RbBaP (space group P63/mmc); HSE06; formation energy -0.7 eV/atom